At the PET-MAD-S 1.6 (machine-learned potential) level, yttrium disilicide in P6/mmm, hexagonal (uniaxial [0001] strain of +1.6%) (remark: without LO-TO splitting) shows a highest-frequency Γ mode without LO–TO splitting of 405 cm^-1. According to DFT-LDA, SnNi2Au in P4/mmm, tetragonal has a volume per atom of 13.9 A^3/atom.